DLPNO-CCSD(T)/CBS//B3LYP-D4 plus ωB97M-V/SMD solvation run on water-induced Si–O bond scission in aqueous SiF3-OSiH3 (a molecular model of SiO2), pure water, 4 explicit water molecules added, associative alternative to the lowest pathway identified (remark: this method missed its lab check) finished: ΔG‡(25 °C, largest rise from reactants or any earlier minimum) = 43.6 kJ/mol